First-principles data

GaNi<sub>3</sub> [I4/mmm, No. 139], -1.5% axial strain in the [110] direction; r2SCAN; mean Fermi velocity: 1.871 10⁵ m/s; energy relative to the unstrained cell: 1.380 meV/atom; uniaxial stress, positive in tension: -2.360 GPa
W2VCr2N5 [R3m]; PBEsol+DMFT; largest lasting moment of a d shell in the paramagnet: 2.623 μB; largest instantaneous moment of a d shell: 2.902 μB
Cr<sub>3</sub>Pb<sub>2</sub>As<sub>2</sub>O<sub>2</sub> [I-4m2, No. 119], -1% isotropic strain within the (001) plane; PBEsol; computed band gap: 0.0 eV
NaMnPO5 [P-1]; MACE-MPA-0 (machine-learned potential); lowest optical phonon at the zone centre (negative if imaginary): 47.92 cm⁻¹
GaNiAuTi [F-43m, No. 216]; r2SCAN (remark: doubtful: the cell is unstable against strain in DFT); elastic constant C11: 158.5 GPa; elastic constant C12: 169.7 GPa; elastic constant C44: 53.00 GPa
MnTiS<sub>8</sub> [P422, No. 89]; MACE-MPA-0 (machine-learned potential); elastic constant C44: 8.66 GPa; Poisson's ratio (Hill average): 0.317; longitudinal speed of sound in a polycrystal: 4.820 km/s; transverse speed of sound in a polycrystal: 2.496 km/s; elastic Debye temperature: 313.8 K
Ru<sub>3</sub>Cr [Pm-3m, No. 221]; r2SCAN; elastic constant C44: 229.9 GPa; Poisson's ratio (Hill average): 0.272; longitudinal speed of sound in a polycrystal: 6.983 km/s; transverse speed of sound in a polycrystal: 3.907 km/s; elastic Debye temperature: 548.9 K
SnIrRuMg [F-43m, No. 216]; r2SCAN; lattice constant a: 6.292 Å; density: 11.64 g/cm³; mean distance to the nearest neighbour: 2.724 Å
NbSeS [Pm, No. 6]; PBEsol+DMFT; largest lasting moment of a d shell in the paramagnet: 0.240 μB; largest instantaneous moment of a d shell: 1.700 μB; mass enhancement of the quasiparticles: 1.137
Nb<sub>2</sub>VCr<sub>2</sub>N<sub>5</sub> [P-1, No. 2], C2/m ordered phase; HISS; computed band gap: 0.0 eV
Fe<sub>3</sub>GaBa<sub>2</sub>O<sub>8</sub> [P3, No. 143]; r2SCAN (remark: not the ground state); formation energy: -2.1 eV per atom
Al<sub>4</sub>CuAg<sub>3</sub>Te<sub>8</sub> [P-4, No. 81]; PBEsol; electron effective mass: 0.10 electron masses
GePb<sub>11</sub> [P31m, No. 157]; r2SCAN; density: 8.123 g/cm³; mean distance to the nearest neighbour: 2.895 Å; lattice constant a: 8.349 Å; lattice constant c: 7.963 Å; mean distance from the Pb site to its 4 nearest neighbours: 2.985 Å
Cd<sub>6</sub>SnSe<sub>5</sub>Te<sub>2</sub> [R3m, No. 160]; r2SCAN; electron effective mass: 0.12 electron masses
ReMoS<sub>4</sub> [P-6m2, No. 187]; LDA; magnetic moment: 0.0 μB per atom
TiPbAs<sub>2</sub>O<sub>8</sub> [C2/m, No. 12]; SevenNet-l3i5 (machine-learned potential); volume: 15 Å³ per atom